Computed values

surface reaction AlH(CH$_{3}$)_ads → Al(CH$_{3}$)_ads + H_ads on RuAl(110), Al/Ru termination by rev-vdW-DF2 => Al-H distance in the transition state (breaking bond) 2.50 Å, magnitude of the transition state's imaginary frequency (rigid slab) 385 cm-1, net Bader charge on the adsorbate in the transition state 0.87 e, zero-point correction to the forward barrier -0.05 eV
bare W(110), surface W atom (bonded to 10 W, and to N of the adsorbate; 0.2 Å above the adsorbate-free surface's top heavy atom; one of 3 alike) beside intact adsorbed Zr(NMe2)4, coverage 0.88 per nm² by r2SCAN ΔSCF on r2SCAN+rVV10 geometries (remark: its lab check passed, but had no case like this; at best metastable, as a reacted form is lower) => core-level W 4f7/2 binding energy (from the Fermi level, calibrated to one measured line) 31.27 eV, core-level W 4f7/2 binding-energy shift (relative to the substrate's own line) -0.12 eV, initial-state part of the W 4f7/2 shift (relative to the substrate's own line) 0.01 eV, final-state (screening) part of the W 4f7/2 shift (relative to the substrate's own line) -0.13 eV
amorphous indium-zinc oxide (1:2 In:Zn), O atom (of a hydroxyl; neighbours In at 2.10 Å (which has 6 O), Zn at 2.11 Å (4 O), Zn at 2.43 Å (5 O); H at 0.968 Å; 0.97 Å from the defect) at interstitial H (charge +1; as a hydroxyl; nearest metals Zn at 2.5 Å, In at 2.6 Å, Zn at 2.6 Å, Zn at 2.6 Å and In at 3.0 Å) by HSE06 ΔSCF on r2SCAN geometries (remark: a learned potential made the glass; includes a lasting rearrangement of the glass; without the cell's charged background, about 0.2 eV higher per unit of positive charge) => core-level O 1s binding-energy shift (relative to its element's mean in the defect-free film) 1.38 eV
adsorbed CH$_{3}$CHOH on Rh(111) with preadsorbed CH$_{2}$CHCH$_{2}$ at 3.0 per nm², cell cross-section 1.01 nm^2 by optB88-vdW//rev-vdW-DF2 (remark: the same calculation in rev-vdW-DF2 missed its lab check on clean surfaces) => formation energy (against CH4(g), H2O(g) and H2(g)) 1.65 eV, change in adsorption energy from the clean surface (positive if weaker) 0.40 eV
step SiH$_{3}$CH$_{3}$* → CH$_{3}$* + SiH$_{3}$* on the (100) surface of CoSi, Co/Si-terminated, precovered with 0.6 iPr-dad per nm², 1.56 nm² cell, iPr-dad: 1,4-diisopropyl-1,4-diazabutadiene by optB88-vdW//rev-vdW-DF2 (remark: not checked against measurements; an adsorbed state may be short-lived; it may split as it lands) => reaction energy (each species adsorbed separately) -0.09 eV
reaction AlCpCl* → AlCl* + (Cp)* on Al-terminated Ni2Al3(10-11) by rev-vdW-DF2 (remark: the saddle has no imaginary mode on a rigid slab) => Al-C distance in the transition state (breaking bond) 2.33 Å, zero-point correction to the forward barrier 0.01 eV
oxygen-deficient, aluminum-doped ZrO$_{2}$ in the polar Pca21 structure (compensating vacancies on 1.56% of O sites, dopants on 6.25% of cation sites and filling adjacent cation layers one by one along the c axis), relaxed lattice, Zr$_{30}$Al$_{2}$O$_{63}$ simulation cell by PBEsol (remark: not checked against measurements) => mean optical permittivity 5.37
a-InGaZnO$_{4}$ (low density, 4.75 g/cc), O atom (of a hydroxyl; neighbours Ga at 1.87 Å (which has 4 O), In at 2.19 Å (6 O), In at 2.60 Å (5 O); H at 0.993 Å; 0.99 Å from the defect) at interstitial H (charge +1; as a hydroxyl; nearest metals Ga at 2.3 Å, Ga at 2.6 Å, In at 2.7 Å, Ga at 2.9 Å and Ga at 3.1 Å) by r2SCAN with a full core hole (remark: such values missed their lab check; a learned potential made the glass; includes a lasting rearrangement of the glass) => shift of the onset of the O K-edge absorption (relative to the same atom without the defect) 1.56 eV, shift of the centroid of the O K-edge absorption (relative to the same atom without the defect) 1.07 eV
MoSi$_{2}$(10$\bar{1}$1) surface reaction SiF$_{2}$I$_{2}$* → SiF$_{2}$I* + I* (hexagonal crystal structure, Si-terminated slab) by RPBE//rev-vdW-DF2 (remark: the reactant is unbound in this method, so this means little) => activation barrier from the adsorbed reactant 0.54 eV
N on O's site with added H near the interface of amorphous HfO2 on amorphous InGaZn4O7, 0.5 Å into the amorphous InGaZn4O7 from interface 1 by HISS (remark: one site in one model; the passivant doesn't stay bonded at the defect; includes a wider rearrangement of the stack; its depth differs with its charge; the same calculation in HSE06 missed its lab check) => transition level above valence band of amorphous InGaZn4O7 (+3/+2) 2.28 eV, transition level above valence band of amorphous InGaZn4O7 (+3/0) 2.22 eV
reaction Ni(tmeda)(CH3)Cl* → Ni(tmeda)Cl* + CH3* on Al-terminated NiAl(100), tmeda: tetramethylethylenediamine by RPBE//rev-vdW-DF2 (remark: a bond is so stretched that an adsorbate may be little more than its pieces; the saddle has no imaginary mode on a rigid slab) => activation barrier from the adsorbed reactant 0.31 eV
B1 magnesium oxide, vacancy–N defect pair (V$_{Mg}$–N$_{O}$), charge 0, spin 1/2, about Cs symmetry, nucleus: Mg with 5 O at 2.01 to 2.09 Å, 2.82 Å from the atom with the most spin by HSE06 (remark: this charge is never the stable one; the isotropic part lacks core polarization) => principal ²⁵Mg hyperfine value (smallest in size) 0.18 MHz, principal ²⁵Mg hyperfine value (middle in size) 0.20 MHz, principal ²⁵Mg hyperfine value (largest in size) -0.66 MHz
reaction Ru(cod)(CO)3* → Ru(CO)3* + cod* on Ru(0001) precovered with 7.5 O per nm², 1.59 nm² cell, cod: 1,5-cyclooctadiene by r2SCAN+rVV10//rev-vdW-DF2 (remark: the same calculation in rev-vdW-DF2 missed its lab check on clean surfaces' barriers; a ligand is bound by another atom than usual; the barrier may be far too high, as the path may not begin at the reactant's lowest pose; only an estimate, as no saddle converged) => activation barrier from the adsorbed reactant 2.35 eV
Mg$_{2}$Pd [Fd$\bar{3}$m], r2SCAN-relaxed structure by LAK => ballistic conductance per area (across the (001) plane) 0.439 ×10¹⁵ S/m², ballistic conductance per area (across the (110) plane) 0.448 ×10¹⁵ S/m², ballistic conductance per area (across the (111) plane) 0.441 ×10¹⁵ S/m²
zinc-blende gallium phosphide [F$\bar{4}$3m], O–Mg defect pair (O$_{P}$–Mg$_{Ga}$), charge 0, atom: P with 3 Ga at 2.32 to 2.35 Å and 1 Mg at 2.52 Å, 2.5 Å from the defect by PBEsol ΔSCF on r2SCAN geometries (remark: such values missed their lab check, which had only other elements; one k-point can split like atoms by about 0.3 eV) => core-level P 2p binding-energy shift (relative to the perfect crystal) -0.50 eV
ruthenium monosilicide [Pm$\bar{3}$m], constant hydrostatic P = 4 GPa, tension ∥ [100], other σ$_{ij}$ relaxed, σ and ε referenced to the state under P alone by r²SCAN => volume change (at 1% tensile strain) 0.6 %, volume change (at 2.5% tensile strain) 1.4 %, volume change (at 5% tensile strain) 2.9 %, volume change (at 7.5% tensile strain) 4.0 %
a-InGaZnO (In:Ga:Zn = 4:1:1), O atom (bonded to 2 In and 1 Ga; to 3 In and 1 Ga without the defect; 2.62 Å from the defect) at two interstitial H from a split H2 (charge 0; as one H on metal and a hydroxyl; the metals nearest to either H are In at 1.8 Å, In at 2.6 Å, In at 2.6 Å, In at 2.6 Å and In at 2.7 Å) by r²SCAN (remark: not checked against measurements; a learned potential made the glass; with the core hole its sign may differ) => initial-state O 1s binding-energy shift (relative to its element's mean in the defect-free film) -0.38 eV, initial-state O 1s binding-energy shift (relative to the same atom without the defect) 0.09 eV
ordered Hf$_{0.5}$Zr$_{0.5}$O$_{2}$ [Pc], Au substituting for Hf, total magnetic moment 0 μB for q = -3 and 1 μB for q = -4 by DD-r2SCAN (remark: it has rearranged away from the named sites; one charge is never the lowest (negative U)) => mass-weighted displacement ΔQ between the charge states (-3/-4) 8.05 amu^½ Å, largest displacement of an atom between the charge states (-3/-4) 0.58 Å
A-lanthana, Zr–Hf defect pair (Zr$_{La}$–Hf$_{La}$), charge 0, on the O site with 4 La at 2.37 to 2.45 Å, atom: Zr with 5 O at 2.08 to 2.18 Å, part of the defect by r2SCAN ΔSCF (remark: such values missed their lab check, which had only other elements) => core-level Zr 3d binding-energy shift (relative to Zr on La's site at charge +1) -1.64 eV, initial-state part of the Zr 3d shift (relative to Zr on La's site at charge +1) -0.91 eV, final-state (screening) part of the Zr 3d shift (relative to Zr on La's site at charge +1) -0.73 eV
IrSi [Pnma], Rh migration by the vacancy mechanism, on Ir's site, paired with a vacancy of Ir, axes b < a < c, rich limits set by the pure elements or spontaneous vacancies, ignoring other compounds by optB86b-vdW on r2SCAN geometries (remark: the same calculation in r2SCAN missed its lab check; an upper bound; diffusion in real samples may be far faster) => activation energy of diffusion with equilibrium vacancies (Ir-rich) 4.30 eV, activation energy of diffusion with equilibrium vacancies (Si-rich) 3.00 eV
splitting of surface-bound Si$_{3}$H$_{8}$ into surface-bound SiH$_{3}$SiHSiH$_{3}$ and one hydrogen adatom on the Si termination of C54-TiSi$_{2}$(111) precovered with CH$_{3}$ at an areal density of 10.3 nm⁻², cell cross-section 1.36 nm^2 by harmonic transition-state theory on RPBE//rev-vdW-DF2 (remark: the surface itself rearranges; it may split as it lands; the layer has a lower arrangement that the search missed; the layer rearranges into a lower form than its reference; may include a further rebuilding of the surface; the barrier may be too low, as DFT didn't follow the whole path; the reactant is unbound in this method, so this means little) => log10 of the forward rate constant in s⁻¹ (200 °C) -10.5, log10 of the forward rate constant in s⁻¹ (300 °C) -6.6, log10 of the forward rate constant in s⁻¹ (400 °C) -3.9
diffusion of the pair of substitutional Cl and a vacancy on Cu sites along the (112)[1-10] symmetric tilt grain boundary in θ-CuAl2 by PBEsol (remark: not checked against measurements; a path might leave an antisite behind; a lower path may exist) => migration barrier (along [1-10]) 2.52 eV, migration barrier (along [11-1]) 2.52 eV
gaseous GeMe2(CF3), name: dimethyl(trifluoromethyl)germanium by binary-encounter-Bethe (BEB) theory on Hartree-Fock orbitals with an ωB97M-V threshold (remark: this method missed its lab check) => peak total electron-impact ionization cross section 12.7 Å²
α-cristobalite SiO$_{2}$(101) surface with 4.9 single silanol groups per nm², band of the rock of CH3 bonded to C (mixed with the C-C stretch of CH3 bonded to C; the 3rd highest in wavenumber of 3 such; 2 modes per cell) at the reacting site after the step O-SiMe3* + AlMe2(OiPr) → O-AlMe(OiPr)* + SiMe4 (earlier: SiMe3(NMe2) binds at O-H and loses NMe2 as HNMe2), supercell cross-section 1.6 nm² by rev-vdW-DF2 (remark: not checked against measurements; the product may have lower forms) => infrared intensity (per cell, field normal to the surface) 0.0 km/mol